First-principles data

Calculations on substitutional Cd on the Al site (14-fold site) in monoclinic LaCr4Al8 (#12) (1 in every 16 substituted) with PET-OMat-S (machine-learned potential) yield a substitution energy of 0.98 eV.
With r²SCAN+rVV10, we obtain for a neutral vacancy on the Co sublattice in trigonal La9Co2Sn3 (#164) (28-atom cell, μ_i = μ_i(pure element)) a formation energy of 0.11 eV.